Simulation summary

crystal	space group	system	method	remark	result	lab value
CdHgSSe	R3m	-3% biaxial strain in the (0001) plane	PET-OMAD-S (machine-learned potential)	-	volume 25.8 Å³ per atom	-
SnO2 (stannic oxide)	P3121	-	LDA	-	theoretical minimum direct band gap 1.531 eV	SnO2 (P42/mnm): band gap = 3.5 eV (approximate)
Sc5AlN6	C2/m	-1% biaxial strain in the (001) plane	PET-OMat-S (machine-learned potential)	-	volume 10.9 Å³ per atom	-
eskolaite (chromic oxide)	-	+2% biaxial strain in the (10-10) plane	r²SCAN+rVV10	-	largest atomic spin magnetic moment 2.806 μB	unstrained Cr2O3 (corundum, R-3c): ordered moment = 2.8 μB (for Cr, neutron diffraction)
CoPdGe2Si2	R-3m	-	SevenNet-l3i5 (machine-learned potential)	-	formation energy -0.28 eV atom⁻¹	-
Sn2SbS2I3	Cmcm	-	rev-vdW-DF2	-	volume 30.2 Å³ per atom	-
Ta2LiKO6	R3	at 3 GPa	PBEsol	doubtful	harmonic mean of the directional hole effective masses 2.263 m0	-
Hg6SeTe5	P2/m	-	r2SCAN	-	formation energy -0.07 eV atom⁻¹	-
hexagonal zinc(II) selenide	-	+1.2% biaxial strain in the (10-10) plane	PBEsol+D3	-	min. optical phonon freq. at Γ (imag. as negative) 44.10 cm⁻¹	-
TiNbRu4Al2	Pmm2	-	PBEsol	-	density ρ 8.660 g cm⁻³; mean nearest-neighbour (NN) spacing 2.563 angstrom; unit-cell parameter a 3.909 angstrom; unit-cell parameter b 4.091 angstrom; lattice parameter c 7.184 angstrom; mean Ru-site bond distance (CN = 12) 2.730 angstrom	-
NiCoBa2Se4	P4mm	-	r2SCAN	-	total magnetic moment per atom 0.29 μB/atom	-
Ti2CaBaO6	P4/mmm	+2.25% uniaxial strain along [100]	PBEsol	-	volume 12.1 Å³ per atom	-
AlGaInSb3	Cm	started as Cm (form 2)	LDA	-	volume 29.8 Å³ per atom	-
Y2InN3	P-3m1	-	GW (G₀W₀@PBEsol)	-	theoretical minimum direct band gap 2.751 eV	-
CrTa5C6	C2/m	-	PET-OMat-S (machine-learned potential)	without LO-TO splitting	highest Γ-point phonon frequency 688 cm⁻¹	-
BiMgSr2O6	Fm-3m	-	PBE	-	density ρ 5.946 g cm⁻³; mean nearest-neighbour (NN) spacing 2.224 angstrom; unit-cell parameter a 8.260 angstrom; mean Bi-site bond distance (CN = 6) 2.086 angstrom	-
ordered NiGe0.5Si0.5	Pmn21	-	PBEsol	doubtful	density of states within about 0.2 eV of the Fermi energy 0.317 states/eV per atom	-
Li4NbAu3O8	C2/m	-	HSE06	-	theoretical band gap 0.00 eV	-
CuLuAsI	P3m1	-	PET-OMat-S+D3(BJ) (machine-learned potential)	-	elastic modulus C11 55.25 GPa; elastic modulus C12 52.36 GPa; elastic modulus C13 30.36 GPa; elastic modulus C33 57.54 GPa; elastic modulus C44 -36.82 GPa	-
HfSi5N8	Pm	+2.4% biaxial strain in the (001) plane	GFN1-xTB (tight binding)	-	harmonic mean of the directional hole effective masses 2.316 m0; E(ε) − E(0) 11.11 meV per atom; avg. in-plane stress (+ = tension) 6.069 GPa	-
ordered In0.25Ga0.75S	P3m1	-3% uniaxial strain along [1-100]	LDA	-	E(ε) − E(0) 5.958 meV per atom; tension-positive uniaxial stress -2.966 GPa	-
V2Se5	Pbam	at 3 GPa	PET-OMat-S (machine-learned potential)	-	volume 22.1 Å³ per atom	-
NiCrSe2	P-3m1	at 2.5 GPa	HSE06	-	largest atomic spin magnetic moment 3.204 μB	-
tetragonal zirconium oxide	-	at 2.5 GPa	HSE06@PBE	-	theoretical minimum direct band gap 6.251 eV	ZrO2 (tetragonal, P42/nmc): smallest direct gap = 5.87 eV (film, nanostructure, 5 nm layers in Al2O3 nanolaminate, Al2O3 absorption subtracted, optical transmission and reflection)
Ge7Sn	P3m1	-	LDA	-	volume 23.6 Å³ per atom	-
Ag6ZnSn	Pmm2	-	PBEsol	-	density of states within about 0.2 eV of the Fermi energy 0.326 states/eV per atom; G_VRH 27.58 GPa; Hill Young's modulus EH 76.19 GPa; Voigt-Reuss-Hill Poisson ratio ν_VRH 0.381; speed of sound (longitudinal, polycrystalline) 3.772 km/s; transverse elastic wave velocity in the polycrystal 1.651 km/s	-
rutile-type magnesium fluoride	-	+3% biaxial strain in the (001) plane, other dimensions held	PET-MAD-S 1.6 (machine-learned potential)	-	E(ε) − E(0) 13.26 meV per atom; avg. in-plane stress (+ = tension) 5.979 GPa	-
bct tin	I4/mmm	-	r2SCAN	-	Debye temperature from elastic constants 137.9 K	Sn (white, I41/amd): Debye temperature = 195 K (calorimetric, low-temperature limit)
Cu2ZnZrS4	I-42m	-	PET-OMAD-S (machine-learned potential)	-	volume 19.3 Å³ per atom	-
Mg3SeTe2	Imm2	-	MACE-MPA-0 (machine-learned potential)	-	formation energy -1.01 eV atom⁻¹	-
ordered Hf0.75Zr0.25S2	C2/m	+3% biaxial strain in the (100) plane	PBE+D3(BJ)	-	volume 22.6 Å³ per atom	-
CoRu	C2/m	+2.25% uniaxial strain along [010], other dimensions held	PBE	-	theoretical band gap 0.00 eV	-